1. Ba2ZrTiO6 (#225): DFT-PBEsol εs 106.5
2. Te4S5 (#1): DFT-PBEsol (remark: doubtful) εs 24.0
3. ZrAs2S6 (P42/m): DFT-PBE (remark: doubtful) εs 14.0
4. Al6As3PSb2 (C2): DFT-PBEsol (remark: doubtful) εs 12.3
5. zircon-type BiVO4: DFT-PBEsol εs 35.3 [experimental value: BiVO4 (C2/c): static permittivity 68 (ceramic, microwave frequency)]
6. HfSnO4 (#47): DFT-PBEsol εs 18.1
7. Na2LiSc3N3Cl3 (#8): DFT-PBEsol εs 12.5
8. LiSbO3 (R-3): DFT-PBE εs 11.0
9. BaSr3F8 (#221): DFT-PBEsol εs 7.5
10. rock-salt MgS (#225): DFT-PBE εs 16.0 [experimental value: static permittivity 11 (rock salt)]
11. B3P2N (#36): DFT-PBEsol εs 9.4
12. SiGeC2 (Cm): DFT-PBEsol εs 10.9
13. InGaAl4As6 (C222): DFT-PBEsol (remark: doubtful) εs 13.1
14. K2PdCl4 (P4/mmm): DFT-PBEsol εs 5.2
15. ferroelectric LiNbO3: DFT-PBEsol εs 38.6 [experimental value: static permittivity 28 (single crystal, along polar axis)]
16. MgCdZnO3 (#8): DFT-r2SCAN εs 8.4
17. CdMg2ZnSe4 (#111): DFT-PBE εs 9.0
18. periclase (MgO): DFT-PBE εs 10.7 [experimental value: static permittivity 9.6 (298 K)]
19. In3Al2P5 (#119): DFT-PBEsol (remark: doubtful) εs 12.5
20. defect chalcopyrite CdGa2S4 (#82): DFT-PBEsol εs 9.4 [experimental value: static permittivity 9.6 (along c, 300 K)]
21. α-LiGaO2: DFT-PBEsol εs 16.0 [experimental value: LiGaO2 (Pna21): static permittivity 8.5 (for longitudinal-wave transducer element)]
22. K3Na2Cl5 (Immm): DFT-PBEsol εs 8.6
23. In3Al2GaN6 (Cm): DFT-PBEsol (remark: doubtful) εs 11.9
24. CsPt2Se3 (#166): DFT-PBEsol (remark: doubtful) εs 11.9
25. HfZrO4 (#14): DFT-PBEsol εs 30.8 [experimental value: Hf0.5Zr0.5O2 (alloy, mixed orthorhombic/tetragonal): static permittivity 36 (298 K, 10 nm ALD film, oxygen-rich (10 s ozone dose), 1 kHz, zero bias, small-signal capacitance)]
26. ScF3 (R-3c): DFT-r2SCAN εs 7.5
27. ZrAsPS6 (#6): DFT-PBE εs 11.1
28. Ti4Co4SbAs3 (#215): DFT-PBE (remark: doubtful) εs 31.0
29. In2Al2S3Se (#6): DFT-PBEsol εs 15.8
30. GeS2 (#137): PBE+D3(BJ) (remark: doubtful) εs 9.5
31. Li4Cl3Br (#166): DFT-PBE εs 16.6
32. Cu3AgBr4 (#215): r2SCAN+D4 (remark: doubtful) εs 7.2